Computed values

At the GGA-PBEsol level, AlRuTa2 (Immm, #71) shows an E_form of -0.3 eV per atom.